First-principles data

compound	symmetry	case	expt.	theory	result
NaTaN2	Fd-3m	-	-	DFT (r2SCAN)	volume 11.4 Å³/atom
Mn5Ga2Si	No. 63	(001) facet	-	DFT (r2SCAN)	surface energy 1.44 J/m2
Zr2CO	C2/c	(24-1) surface	-	DFT (r2SCAN)	work function 2.29 eV
Sr2CaGe2N2	No. 11	-	-	DFT (r2SCAN)	phonon-limited resistivity at 300 K along the best direction 11.01 μΩ cm
chromium(II) orthosilicate	No. 70	temperature: 600	-	Boltzmann equation in the hybrid HSE06	mean width of the phonons, as a share of their frequency, at 600 K by the Boltzmann equation in HSE06 3.06 %; share of the lattice thermal conductivity that is tunnelling between modes at 600 K by the Boltzmann equation in HSE06 10.25 %
MnFe2Ge3	Cmmm	-	-	Meep, on r2SCAN	wire-grid extinction ratio at 365 nm 31.5 dB; wire-grid transmittance at 365 nm 65 %
monazite lanthanum phosphate	-	wavelength: 193, thickness: 1000, diameter: 30, bias: 2, gap: HSE06, bands: hse06	-	HSE06, with r2SCAN's spin-orbit correction	theoretical band gap in the photodiode 7.46 eV
Mg4ZnSe5	R3m	temperature: 300, mass of: Mg, mass: 65.4	-	Boltzmann equation in r2SCAN, with Mg's mass set to 65.4	mean lattice thermal conductivity at 300 K by the Boltzmann equation in r2SCAN, with one element's mass changed 12.06 W/(m K); lattice thermal conductivity in its best direction at 300 K by the Boltzmann equation in r2SCAN, with one element's mass changed 12.94 W/(m K); lattice thermal conductivity in its worst direction at 300 K by the Boltzmann equation in r2SCAN, with one element's mass changed 10.30 W/(m K); ratio of the best direction's lattice thermal conductivity to the worst's at 300 K by the Boltzmann equation in r2SCAN, with one element's mass changed 1.26; mean lattice thermal conductivity with one isotope of each element at 300 K by the Boltzmann equation in r2SCAN, with one element's mass changed 12.68 W/(m K); mean width of the phonons, as a share of their frequency, at 300 K by the Boltzmann equation in r2SCAN, with one element's mass changed 0.93 %
Cu2MgSiSe4	Pmn21	-	-	Boltzmann equation in r2SCAN+rVV10	share of the lattice thermal conductivity that is tunnelling between modes at 300 K by the Boltzmann equation in r2SCAN 3.68 %; ratio of the best direction's lattice thermal conductivity to the worst's at 300 K by the Boltzmann equation in r2SCAN 1.25; lattice thermal conductivity in its worst direction at 300 K by the Boltzmann equation in r2SCAN 2.98 W/(m K); mean width of the phonons, as a share of their frequency, at 300 K by the Boltzmann equation in r2SCAN 2.13 %; mean lattice thermal conductivity at 300 K by the Boltzmann equation in r2SCAN 3.46 W/(m K)
MnCo3Ga4	No. 8	gap: HSE06	-	r2SCAN, with independent particles	thickness for an optical density of 3 at 193 nm 40 nm; film's refractive index n at 193 nm 1.74; film's extinction coefficient k at 193 nm 2.67
Ni4TiGeO8	R3m	-	-	r2SCAN+U	largest atomic moment 1.65 μB; magnetisation 0.00 T; lead of parallel spins over the best other order -21.6 meV per magnetic atom
hafnium oxide	No. 60	temperature: 300	HfO2 (phase not stated): thermal conductivity = 1.1 W/(m K) (298 K)	Boltzmann equation in r2SCAN	mean lattice thermal conductivity at 300 K by the Boltzmann equation in r2SCAN 13.25 W/(m K); lattice thermal conductivity in its worst direction at 300 K by the Boltzmann equation in r2SCAN 9.67 W/(m K); ratio of the best direction's lattice thermal conductivity to the worst's at 300 K by the Boltzmann equation in r2SCAN 1.57; mean width of the phonons, as a share of their frequency, in r2SCAN at 300 K 1.3 %; share of the lattice thermal conductivity that is tunnelling between modes in r2SCAN at 300 K 2.43 %